the aqueous cleavage of the Si-O bond of Si(OH)3-OH by F⁻, 1 further explicit water, etchant at 1 mol/L, associative path | ωB97M-V/SMD//B3LYP-D4 (remark: this method missed its lab check; with so few waters the barrier may be far off) | ΔG‡ component at 25 °C from the electronic energy in vacuum: 28.8 kJ mol⁻¹ | contribution of implicit solvation to the free energy of activation at 25 °C: 27.1 kJ mol⁻¹ | zero-point vibrational energy (ZPVE) contribution to the Gibbs energy of activation at 25 °C: -1.8 kJ mol⁻¹ | thermal enthalpy contribution to the Gibbs free energy of activation at 25 °C: -2.1 kJ mol⁻¹ | −TΔS‡ at 25 °C: 5.1 kJ mol⁻¹
oxidation of Si(OSiH₃)(OH)₂-CH₃ (a cluster model of low-k organosilicate glass, OSG) at the Si-C bond by H₂O₂ in the presence of F⁻ in water, microsolvated by 3 additional waters, 1 M etchant with its components preassociated, oxidation via a stepwise route | ωB97M-V/SMD//B3LYP-D4 (remark: this method missed its lab check) | ΔG‡ component at 25 °C from the electronic energy in vacuum: 66.4 kJ mol⁻¹ | contribution of implicit solvation to the free energy of activation at 25 °C: 47.4 kJ mol⁻¹ | zero-point vibrational energy (ZPVE) contribution to the Gibbs energy of activation at 25 °C: -2.8 kJ mol⁻¹ | thermal enthalpy contribution to the Gibbs free energy of activation at 25 °C: 0.2 kJ mol⁻¹ | −TΔS‡ at 25 °C: 48.2 kJ mol⁻¹
Si–Si bond cleavage in the silicon cluster model SiH₂(OH)-SiH₃ by OH⁻ in the presence of N(CH₃)₄⁺ in aqueous solution, 3 more waters included explicitly, 1 mol dm⁻³ etchant with its components already associated, proceeds associatively | ωB97M-V/SMD//B3LYP-D4 (remark: this method missed its lab check) | ΔG‡ component at 25 °C from the electronic energy in vacuum: 34.6 kJ mol⁻¹ | contribution of implicit solvation to the free energy of activation at 25 °C: 11.2 kJ mol⁻¹ | zero-point vibrational energy (ZPVE) contribution to the Gibbs energy of activation at 25 °C: 0.9 kJ mol⁻¹ | thermal enthalpy contribution to the Gibbs free energy of activation at 25 °C: -4.8 kJ mol⁻¹ | −TΔS‡ at 25 °C: 11.3 kJ mol⁻¹
water attack on B(OH)₂–OSi(OH)₃ with B–O bond rupture in the aqueous phase (molecular model of borosilicate glass), neat H₂O, associative path, 4 added explicit H₂O | ωB97M-V/SMD//B3LYP-D4 (remark: this method missed its lab check) | ΔG‡ component at 25 °C from the electronic energy in vacuum: -5.4 kJ mol⁻¹ | contribution of implicit solvation to the free energy of activation at 25 °C: 0.0 kJ mol⁻¹ | zero-point vibrational energy (ZPVE) contribution to the Gibbs energy of activation at 25 °C: 2.8 kJ mol⁻¹ | thermal enthalpy contribution to the Gibbs free energy of activation at 25 °C: -6.4 kJ mol⁻¹ | −TΔS‡ at 25 °C: 64.9 kJ mol⁻¹
the aqueous oxidation of the Si-Si bond of SiH(SiH3)2-SiH3 (a cluster model of silicon) by H2O2, 6 further explicit waters, etchant at 1 mol/L, multistep oxidation | ωB97M-V/SMD//B3LYP-D4 (remark: this method missed its lab check) | ΔG‡ component at 25 °C from the electronic energy in vacuum: 88.9 kJ mol⁻¹ | contribution of implicit solvation to the free energy of activation at 25 °C: -17.5 kJ mol⁻¹ | zero-point vibrational energy (ZPVE) contribution to the Gibbs energy of activation at 25 °C: -1.4 kJ mol⁻¹ | thermal enthalpy contribution to the Gibbs free energy of activation at 25 °C: -0.6 kJ mol⁻¹ | −TΔS‡ at 25 °C: 53.2 kJ mol⁻¹
the aqueous cleavage of the Hf-O bond of HfF3-OSi(OH)3 (a cluster model of a silicate of Hf) by HF2⁻, 3 further explicit waters, etchant at 1 mol/L, a path on which the metal first binds the new group | ωB97M-V/SMD//B3LYP-D4 (remark: this method missed its lab check; the metal has fewer neighbors than in many solids, so may react far more easily than its film; the metal may hold too few waters; ωB97M-V's barriers on metals are below measured ones; forms with a further bridge, which can be much lower, were left out) | ΔG‡ component at 25 °C from the electronic energy in vacuum: 117.2 kJ mol⁻¹ | contribution of implicit solvation to the free energy of activation at 25 °C: -82.2 kJ mol⁻¹ | zero-point vibrational energy (ZPVE) contribution to the Gibbs energy of activation at 25 °C: -0.2 kJ mol⁻¹ | thermal enthalpy contribution to the Gibbs free energy of activation at 25 °C: -2.6 kJ mol⁻¹ | −TΔS‡ at 25 °C: 5.5 kJ mol⁻¹
the aqueous oxidation of the Ge-Si bond of GeH2(OH)-SiH3 (a cluster model of SiGe) by H2O2 with F⁻, 3 further explicit waters, etchant at 1 mol/L, its parts already together, multistep oxidation | ωB97M-V/SMD//B3LYP-D4 (remark: this method missed its lab check; ωB97M-V's barriers for Ge and SiGe are far above those from measured etch rates) | ΔG‡ component at 25 °C from the electronic energy in vacuum: -31.0 kJ mol⁻¹ | contribution of implicit solvation to the free energy of activation at 25 °C: 71.2 kJ mol⁻¹ | zero-point vibrational energy (ZPVE) contribution to the Gibbs energy of activation at 25 °C: -5.5 kJ mol⁻¹ | thermal enthalpy contribution to the Gibbs free energy of activation at 25 °C: 1.5 kJ mol⁻¹ | −TΔS‡ at 25 °C: 45.6 kJ mol⁻¹
Si-O scission by OH⁻(aq) in SiH(CH₃)₂-OSiH₃ (silylated oxide/low-k cluster model), with 3 extra explicit water molecules and 1 M etchant, via an associative route | ωB97M-V/SMD//B3LYP-D4 (remark: this method missed its lab check) | ΔG‡ component at 25 °C from the electronic energy in vacuum: -58.9 kJ mol⁻¹ | contribution of implicit solvation to the free energy of activation at 25 °C: 52.2 kJ mol⁻¹ | zero-point vibrational energy (ZPVE) contribution to the Gibbs energy of activation at 25 °C: 8.6 kJ mol⁻¹ | thermal enthalpy contribution to the Gibbs free energy of activation at 25 °C: -1.8 kJ mol⁻¹ | −TΔS‡ at 25 °C: 55.7 kJ mol⁻¹
neutral aqueous hydrolysis of Hf(OH)₃–OHf(OH)₃ (a cluster mimicking HfO₂) at the Hf–O bond, 1 extra explicit H2O, pure water with no added etchant, hydrolytic mechanism | ωB97M-V/SMD//B3LYP-D4 (remark: this method missed its lab check; the metal has fewer neighbors than in many solids, so may react far more easily than its film; the metal may hold too few waters; ωB97M-V's barriers on metals are below measured ones; forms with a further bridge, which can be much lower, were left out) | ΔG‡ component at 25 °C from the electronic energy in vacuum: 65.9 kJ mol⁻¹ | contribution of implicit solvation to the free energy of activation at 25 °C: -17.6 kJ mol⁻¹ | zero-point vibrational energy (ZPVE) contribution to the Gibbs energy of activation at 25 °C: -1.8 kJ mol⁻¹ | thermal enthalpy contribution to the Gibbs free energy of activation at 25 °C: -1.1 kJ mol⁻¹ | −TΔS‡ at 25 °C: 0.7 kJ mol⁻¹
HF-induced Si–H bond breaking in the silicon model cluster SiH(SiH₃)₂–H in water, without additional explicit water molecules, etchant 1 mol L⁻¹, direct path (no adduct) | ωB97M-V/SMD//B3LYP-D4 (remark: this method missed its lab check) | ΔG‡ component at 25 °C from the electronic energy in vacuum: 142.2 kJ mol⁻¹ | contribution of implicit solvation to the free energy of activation at 25 °C: -3.9 kJ mol⁻¹ | zero-point vibrational energy (ZPVE) contribution to the Gibbs energy of activation at 25 °C: 1.5 kJ mol⁻¹ | thermal enthalpy contribution to the Gibbs free energy of activation at 25 °C: -2.2 kJ mol⁻¹ | −TΔS‡ at 25 °C: 31.7 kJ mol⁻¹
Si-H bond scission in Si(SiH₃)F₂-H by OH⁻ and N(CH₃)₄⁺ in aqueous solution (model of silicon), 3 more waters included explicitly, 1 mol dm⁻³ etchant with its components already associated, proceeds associatively | ωB97M-V/SMD//B3LYP-D4 (remark: this method missed its lab check; another path, with a much lower barrier, may be taken instead) | ΔG‡ component at 25 °C from the electronic energy in vacuum: 61.8 kJ mol⁻¹ | contribution of implicit solvation to the free energy of activation at 25 °C: 21.8 kJ mol⁻¹ | zero-point vibrational energy (ZPVE) contribution to the Gibbs energy of activation at 25 °C: -16.4 kJ mol⁻¹ | thermal enthalpy contribution to the Gibbs free energy of activation at 25 °C: -0.6 kJ mol⁻¹ | −TΔS‡ at 25 °C: -0.6 kJ mol⁻¹
Si-Si oxidation in SiH(SiH₃)(OH)-SiH₃ (Si cluster model) by aqueous H₂O₂ + HCl, microsolvated by 3 additional waters, 1 M etchant with its components preassociated, oxidation via a stepwise route | ωB97M-V/SMD//B3LYP-D4 (remark: this method missed its lab check) | ΔG‡ component at 25 °C from the electronic energy in vacuum: 112.7 kJ mol⁻¹ | contribution of implicit solvation to the free energy of activation at 25 °C: -58.0 kJ mol⁻¹ | zero-point vibrational energy (ZPVE) contribution to the Gibbs energy of activation at 25 °C: -1.5 kJ mol⁻¹ | thermal enthalpy contribution to the Gibbs free energy of activation at 25 °C: 3.4 kJ mol⁻¹ | −TΔS‡ at 25 °C: 43.1 kJ mol⁻¹